a 4-atom Re cluster on Ag(111), lowest heaped or upright form by r²SCAN+rVV10 -> shortest Re-Re bond length in the cluster 2.26 angstrom, d$_{min}$ to surface Ag 2.75 angstrom, overall charge state of the cluster from Bader charge analysis 0.46 e, net Hirshfeld spin moment of the cluster 0.7 μ_B, metal–support adhesion energy of the whole cluster, with the free cluster held in its adsorbed shape (positive if bound) 6.10 eV